First-principles data

crystal	space group	theory	cell volume per atom [Å³ per atom]
orthorhombic Sc₈Ag₄Zn₃Cd	Fmm2, orthorhombic	PBEsol	19
monoclinic La₂Zn₂AlIn	Cm, monoclinic	r2SCAN+D3(BJ)	24
monoclinic PdRhRu₁₂	P2/m, monoclinic	r2SCAN	14
orthorhombic MnWPtNi	Pmmm, orthorhombic	PET-OMat-S (machine-learned potential)	13
trigonal AsP₂S₆	P-31m, trigonal	rev-vdW-DF2	19
Nb2Mn2FeAl	Cmcm	PET-OMat-S (machine-learned potential)	14
tetragonal IrPt₈	I4/mmm, tetragonal	optB88-vdW	16
orthorhombic In₃GaSb₂As₂	Amm2, orthorhombic	optPBE-vdW	34
Zr6Ru2Li3Zn	I4mm	r2SCAN	18
La2ZnCd2Ga2	Cm	r2SCAN	24
monoclinic Cu₅AgSn₂Sb₂	Pm, monoclinic	HSE06	18
tetragonal BaHgAsF	P4/nmm, tetragonal	r2SCAN	23
trigonal ScAl₂Si₂	P-3m1, trigonal	r2SCAN	18
SbAsP6	R3	PET-OMat-S (machine-learned potential)	22
RuNi6Zn	P4/mmm	PBEsol	11
Sc3Ni3LiZn2Al3	Imm2	vdW-DF2	16